Q: What does PET-OMat-S (machine-learned potential) give for orthorhombic NiPtGe2 (Pmc21)?
A: The volume per atom is 15.2 Å³/atom.

Task: estimate the PBE result for the point defect V_Se^0 (site 5 of 6) in triclinic Al2GaInSe6 (P1) (30-atom simulation cell, with respect to the elemental phases) (remark: doubtful: it includes the strain energy of another functional's geometry).
Answer: energy of formation 3.30 eV

Task: estimate the MACE-MPA-0 (machine-learned potential) result for the point defect Ca_Ba in orthorhombic Ba2KAsBr2 (Amm2) (substituted fraction x = 1/8).
Answer: substitution energy E_sub 0.28 eV

Task: estimate the HSE06+D3(BJ) result for In2Ga3As5 (C2).
Answer: theoretical Eg 0.94 eV
Experiment gives Ga0.6In0.4As (alloy, F-43m) a band gap of 0.9 eV (polycrystal, direct, n-type, extrapolated to 0 K, optical absorption).

Task: estimate the r²SCAN result for the point defect Hg_In in rhombohedral Fe3InO6 (R3) (substituted fraction x = 1/4).
Answer: net spin magnetization integrated over the cell 19 μB and max. atomic spin moment ms 4.033 μB

Q: What does PBEsol give for triclinic Ba3B6Ge2O16 (P-1)?
A: The unit-cell edge length a is 5.103 Å, the lattice parameter b is 7.650 Å, the c-axis length is 8.643 Å, the mass density is 4.543 g/cc, the average distance from each atom to its closest neighbor is 1.601 Å and the average distance from Ge to its 4 nearest neighbors is 1.756 Å.

Q: What does SevenNet-0 (machine-learned potential) give for the (110) surface plane of rock-salt PbSe (4.4-Å-thick slab)?
A: The surface energy per unit area is 0.16 J/m².

Task: estimate the rVV10 result for a two-dimensional crystal of hexagonal AlN (P-6m2) (thickness 1 layer).
Answer: cleavage energy Ecl 0.52 J/m²

Q: What does PBEsol give for the point defect V_Al^0 (site 3 of 3) in orthorhombic Al6WNb (Cmmm) (periodic cell with 32 atoms)?
A: The mean density of states in a window of roughly ±0.4 eV centred on EF is 0.171 states/eV per atom.

Task: estimate the r²SCAN result for the (001) surface plane of orthorhombic SbTe2I (Pmma) (5.7-Å-thick slab).
Answer: mean density of states in a window of roughly ±0.2 eV centred on EF 0.270 states/eV per atom

Q: What does PBE give for the (100) surface of Ti2CSi (Pmn21) (6.0 Å film)?
A: The surface energy per unit area is 1.96 J/m².

Task: estimate the HSE06@PBE result for a thin (110)-oriented layer of BaS (thickness: approx. 11 Å).
Answer: electron affinity χ 1.79 eV

Task: estimate the PBEsol result for the (101) surface plane of tetragonal Ru2BaP2 (I4/mmm) (3.8-Å-thick slab).
Answer: average distance from each atom to its closest neighbor 2.468 Å, film thickness t from the outermost nuclear positions 2.542 Å and minimum interatomic distance 2.239 Å

Task: estimate the PBE result for Cu3Au-type Ni3Pt.
Answer: volume per atom 12.2 Å³/atom

Task: estimate the BLYP result for the (100) surface plane of orthorhombic Ni2Pd (Immm) (5.3-Å-thick slab) (remark: doubtful: it includes the strain energy of another functional's geometry).
Answer: surface energy per unit area 1.62 J/m²

Q: What does PET-OMat-S (machine-learned potential) give for the (11-20) surface plane of hexagonal NbTaSc2N4 (P-6m2) (7.7-Å-thick slab)?
A: The surface energy per unit area is 2.60 J/m².

Q: What does optB88-vdW give for the (11-20) surface plane of trigonal ZnSiN2 (P3m1) (9.1-Å-thick slab)?
A: The surface energy per unit area is 1.15 J/m².

Task: estimate the PBE result for the point defect Nb_W in tetragonal MoWO6 (P4mm) (substituted fraction x = 1/4) (remark: doubtful: it includes the strain energy of another functional's geometry).
Answer: substitution energy E_sub -0.12 eV

Task: estimate the r2SCAN+D3(BJ) result for the point defect Sb_Nb (site 1 of 2) in orthorhombic MoWNb2S8 (Pmm2) (substituted fraction x = 1/8).
Answer: mean density of states in a window of roughly ±0.4 eV centred on EF 0.343 states/eV per atom

Task: estimate the LDA result for the point defect N_i^0 in trigonal Bi6Te5Se (P3m1) (36-atom simulation cell, with respect to the elemental phases).
Answer: energy of formation 2.29 eV

Task: estimate the PBEsol+D3 result for a two-dimensional crystal of matlockite-type BiOBr (number of layers: 2).
Answer: VBM depth below vacuum 7.00 eV
Measurements on BiOBr (P4/nmm) find an ionisation energy of 5.94 eV (as-prepared powder, UPS).

Q: What does PET-OMAD-S+D3(BJ) (machine-learned potential) give for monoclinic HfCs2S3 (P21/m)?
A: The volume per atom is 27.0 Å³/atom.

Task: estimate the RPBE result for the (110) surface plane of tetragonal Al2CuRh (P4/mmm) (8.4-Å-thick slab).
Answer: mean density of states in a window of roughly ±0.2 eV centred on EF 0.416 states/eV per atom

Task: estimate the PBE0 result for the point defect Ga_Ti (site 3 of 3) in tetragonal Ti3SrBa2O9 (P4mm) (substituted fraction x = 1/6) (remark: doubtful).
Answer: net spin magnetization integrated over the cell 0.000 μB and max. atomic spin moment ms 0.071 μB